Calculated properties

At the r2SCAN+rVV10 level, As substituting for Ge in Sr4GeTeI2 (P2/m) (1 in 4) shows a substitutional energy of -1.67 eV.

At the optB88-vdW level, chlorine replacing oxygen (Cl_O) (next to 3 Ir) in Ir3TiO8 (R-3) (1 in 16) (remark: doubtful: it includes the strain energy of another functional's geometry) shows a substitutional energy of 3.04 eV.

According to rev-vdW-DF2, ordered P2Se1.5S1.5 (P21) (remark: doubtful: it relaxed to a cell whose proportions differ from the given one's by over 8%) has a volume of 23.2 Å^3/atom.

According to DFT (r2SCAN), the (110) surface of NiFeTi4 (P4/mmm) (8.4 Å film) has an E_vac − E_F of 4.09 eV.

At the MS-PBEl level, the (001) surface of alpha-Mg2C3 (9.3 Å film) shows an E_surf of 1.02 J/m².

According to DFT-PBEsol, Co2SmB2 (I4/mmm) has a magnetization M of 1.14 μB per atom.

According to DFT (r2SCAN), Ag2BaSiSTe3 (Cm) has a lattice parameter along the a axis of 9.141 angstrom, a b-axis lattice constant of 10.43 angstrom and a unit cell dimension c of 6.654 angstrom.

At the AM05 level, neutral interstitial oxygen (O_i) in Zn2HgSSe2 (Pm) (24-atom cell, from the pure elements) (remark: doubtful: it includes the strain energy of another functional's geometry) shows a formation energy E_f of 0.45 eV.

At the DFT-PBEsol level, the (11-20) surface of IrCuS2 (R-3m) (10.7 Å film) shows an E_surf of 1.07 J/m².

According to DFT (r2SCAN), GaFe3 (I4/mmm) (remark: doubtful: it relaxed to a cell whose proportions differ from the given one's by over 8%) has a magnetization M of 1.88 μB per atom.

At the PBEsol+DMFT level, V substituting for Ag in Ag2CdGeS4 (Pmn21) (1 in 8) shows a largest long-lived d-shell local moment in the paramagnetic state of 3.697 Bohr magnetons and a max. instantaneous d moment of 3.780 Bohr magnetons.

At the AM05 level, a neutral aluminum-on-indium antisite defect (Al_In) (site 2 of 2) in ordered In0.75Al0.25P0.5Sb0.5 (Amm2) (32-atom cell, from the pure elements) (remark: doubtful: it includes the strain energy of another functional's geometry) shows a formation energy E_f of -0.20 eV.